When zirconium disilicide (021) (Cmcm) grown on bismuth disulfide (110) (C2/m) is calculated with r2SCAN+rVV10, the smallest cross-interface atomic separation is 2.12 Å and the dipole potential step across the interface is 0.898 eV. When a film of zirconium carbide (100) (Fm-3m) on lithium antimonide (111) (Fm-3m) is calculated with r2SCAN+rVV10 with HSE06 band edges (remark: this method failed a lab check: a barrier's change between two metals on one substrate), the Ec − EF at the interface is 1.09 eV and the EF − Ev at the interface is -0.0585 eV. When calcium fluoride (111) (Fm-3m) on top of yttrium oxyfluoride (01-12) (R-3m), coincidence cell 2 is calculated with r2SCAN+rVV10 with HSE06 band edges, the VBM of CaF2 relative to YOF is -2.42 eV and the CBM of CaF2 relative to YOF is 0.415 eV. When zinc fluoride (110) (P42/mnm) grown on Ba5Sb4(100) (Cmce) is calculated with r2SCAN+rVV10, the ideal work of separation is 1.34 J m⁻², the smallest cross-interface atomic separation is 2.50 Å and the dipole potential step across the interface is 0.269 eV. When Ni3Sn4(001) (C2/m) grown on silver gallium telluride (103) (I-42d) is calculated with r2SCAN+rVV10, the smallest cross-interface atomic separation is 2.32 Å and the dipole potential step across the interface is -0.667 eV. We ran r2SCAN with hybrid band edges on an amorphous Be0.9Y0.1O1.05/4H-SiC stack (remark: a learned potential made the glass) and found that its VBO (barrier for holes) is 2.71 eV. When Sb2Te(0001) (P-3m1) grown on molybdenum disulfide (0001) (R3m) is calculated with r2SCAN+rVV10 (remark: this method failed a lab check: work of separation), the ideal work of separation is 0.281 J m⁻². We ran r2SCAN+rVV10 with HSE06 band edges on potassium lutetium sulfide (0001) (R-3m) on top of calcium magnesium nitride (0001) (P-3m1) and found that its VBM of KLuS2 relative to CaMg2N2 is 0.512 eV and its CBM of KLuS2 relative to CaMg2N2 is 0.488 eV. We ran r2SCAN+rVV10 on Cu(111) on Ta-ended TaN(10−12) (tungsten carbide structure) and found that its ideal work of separation is 3.70 J m⁻², its W_adh (upper limit 2 × metal surface energy) is 3.70 J m⁻², its Young's contact angle is 3.54 ° and its separation between the metal and substrate slabs is 1.89 Å. We ran r2SCAN+rVV10 on Fm-3m Cu(111) on C2/c SrGeO3(10-1) and found that its smallest cross-interface atomic separation is 2.09 Å and its dipole potential step across the interface is 1.06 eV. When the zirconia(111) (baddeleyite structure)–copper(111) interface is calculated with r2SCAN+rVV10 with HSE06 band edges, the Ec − EF at the interface is 1.35 eV. As measured, Cu on ZrO2 has a Schottky barrier for electrons of 3.25 eV (ALD film on (100) Si, internal photoemission). When an amorphous SiO2–HfO2 dielectric stack incorporating a layer of Ba–Ac–O with cation fractions of 75% Ba and 25% Ac is calculated with DFT (r2SCAN) (remark: a learned potential made the glass), the change in threshold voltage is -1.21 V, the increase in total thickness (Δd) is 3.16 Å and the energy per cation relative to the crystalline oxide is -1.26 eV. When Pnma PrScO3(001) on F-43m CdS(110) is calculated with r2SCAN+rVV10 with HSE06 band edges (remark: 4f levels left out), the VBM of PrScO3 relative to CdS is -0.841 eV and the CBM of PrScO3 relative to CdS is 3.11 eV. When the lithium fluoride (001) (rock salt structure)–platinum(111) interface is calculated with r2SCAN+rVV10 (remark: this method failed a lab check: a work of adhesion's change between two substrates), the ideal work of separation is 0.460 J m⁻², the W_adh (upper limit 2 × metal surface energy) is 0.459 J m⁻² and the Young's contact angle is 141 °. We ran r2SCAN+rVV10 on defect chalcopyrite ZnGa2Te4 (space group I-4) and found that its mass per unit volume is 5.64 g/cm³, its ΔE vs. competing phases is -17 meV atom⁻¹ and its atomisation energy per atom is 2.98 eV/atom. Experiment gives it a density of 5.67 g/cm³ (defect chalcopyrite, structure type marked uncertain). We ran HSE06+SOC on the junction between InxGa1−xP (x = 0.5) and InxGa1−xP (x = 0.4375), (001) orientation, at the in-plane lattice constant of In0.4375Ga0.5625P and found that its CBM of In0.4375Ga0.5625P relative to In0.5Ga0.5P is 0.0199 eV, its VBM of In0.5Ga0.5P relative to In0.4375Ga0.5625P is 0.0213 eV, its theoretical Eg(In0.5Ga0.5P) is 1.95 eV and its theoretical Eg(In0.4375Ga0.5625P) is 1.99 eV. When monolayer WSi2N4 stacked on monolayer PtSTe is calculated with r2SCAN+rVV10 with HSE06 band edges (remark: this method failed a lab check: barrier for holes), the VBM of PtSTe relative to WSi2N4 is 0.793 eV. We ran r2SCAN+rVV10 with HSE06 band edges on rubidium chloride (110) (Fm-3m) on top of barium titanate (11-20) (R3m), coincidence cell 2 and found that its VBM of RbCl relative to BaTiO3 is -1.02 eV and its CBM of RbCl relative to BaTiO3 is 1.61 eV. We ran r2SCAN+rVV10 on P63mc InN(0001)B on P-3m1 Li2CeN2(0001), fit 2 and found that its ideal work of separation is 1.84 J m⁻², its smallest cross-interface atomic separation is 2.01 Å and its dipole potential step across the interface is 1.14 eV. When F-43m BeS(110) on R-3m RbHoO2(10-14), fit 3 is calculated with r2SCAN+rVV10 with HSE06 band edges (remark: 4f levels left out), the VBM of BeS relative to RbHoO2 is 0.0568 eV and the CBM of BeS relative to RbHoO2 is -0.929 eV. When InGaAs2(100) (P-4m2) [zincblende (110)] on top of ScAlN2(110) (Pmc21) [wurtzite (10-10)], coincidence cell 3 is calculated with r2SCAN+rVV10 with HSE06 band edges, the VBM of InGaAs2 relative to ScAlN2 is 1.82 eV and the CBM of InGaAs2 relative to ScAlN2 is -1.83 eV. When silicon(100) (Fd-3m) on top of silicon nitride (10-10) (P63/m), coincidence cell 2 is calculated with r2SCAN+rVV10 with HSE06 band edges, the VBM of Si relative to Si3N4 is 2.29 eV and the CBM of Si relative to Si3N4 is -2.39 eV. In the lab, the interface of Si with Si3N4 (amorphous) shows a valence band offset of 1.8 eV (in size) and a conduction band offset of 2.1 eV (Si3N4's edge is the higher, film). When LuPd(110) (Pm-3m) grown on aluminum phosphide (110) (F-43m) is calculated with r2SCAN+rVV10 (remark: this method failed a lab check: work of separation), the ideal work of separation is 1.80 J m⁻². We ran r2SCAN+rVV10 on Pd7Se2(001) (P21/c) grown on strontium sulfide (100) (Fm-3m) and found that its smallest cross-interface atomic separation is 2.34 Å and its dipole potential step across the interface is 1.58 eV. We ran r2SCAN+rVV10 with HSE06 band edges on beryllium telluride (100) (F-43m) on top of barium germanate (001) (P212121) and found that its VBM of BeTe relative to BaGeO3 is 3.92 eV and its CBM of BeTe relative to BaGeO3 is 0.797 eV. When the junction between Cd0.4375Mg0.5625S0.9375Se0.0625 and magnesium sulfide, (110) orientation, at the in-plane lattice constant of Cd0.4375Mg0.5625S0.9375Se0.0625 is calculated with HSE06+SOC, the CBM of MgS relative to Cd0.4375Mg0.5625S0.9375Se0.0625 is 0.665 eV, the VBM of Cd0.4375Mg0.5625S0.9375Se0.0625 relative to MgS is 0.489 eV, the theoretical Eg(Cd0.4375Mg0.5625S0.9375Se0.0625) is 3.14 eV and the theoretical Eg(MgS) is 4.30 eV. We ran DFT (r2SCAN) on Mg3Ga2Se6 (space group R3) and found that its mass per unit volume is 3.90 g/cm³, its ΔE vs. competing phases is 44 meV atom⁻¹ and its atomisation energy per atom is 3.45 eV/atom. We ran r2SCAN+rVV10 on I-42d AgInS2(101) on P4mm BaTiO3(110), fit 2 and found that its ideal work of separation is 0.821 J m⁻², its smallest cross-interface atomic separation is 2.13 Å and its dipole potential step across the interface is 1.43 eV. When P2/c GdTaO4(001) on Pm-3m SrTiO3(110) is calculated with r2SCAN+rVV10 with HSE06 band edges (remark: 4f levels left out), the VBM of GdTaO4 relative to SrTiO3 is -0.810 eV and the CBM of GdTaO4 relative to SrTiO3 is 1.46 eV. When Fm-3m SrO(100) on P212121 BaGeO3(001) is calculated with r2SCAN+rVV10, the ideal work of separation is 0.579 J m⁻², the smallest cross-interface atomic separation is 2.54 Å and the dipole potential step across the interface is 0.204 eV. We ran r2SCAN+rVV10 with HSE06 band edges on zinc telluride (110) (F-43m) on top of cesium hexachloroplumbate(IV) (110) (Fm-3m) and found that its VBM of ZnTe relative to Cs2PbCl6 is 1.93 eV and its CBM of ZnTe relative to Cs2PbCl6 is 1.54 eV. We ran HSE06+SOC on the junction between Al0.75Ga0.25As0.625Sb0.375 and In0.125Ga0.875As0.625Sb0.375, (001) orientation, at the in-plane lattice constant of InP and found that its CBM of In0.125Ga0.875As0.625Sb0.375 relative to Al0.75Ga0.25As0.625Sb0.375 is -0.585 eV, its VBM of Al0.75Ga0.25As0.625Sb0.375 relative to In0.125Ga0.875As0.625Sb0.375 is -0.347 eV, its theoretical Eg(Al0.75Ga0.25As0.625Sb0.375) is 1.53 eV and its theoretical Eg(In0.125Ga0.875As0.625Sb0.375) is 0.596 eV.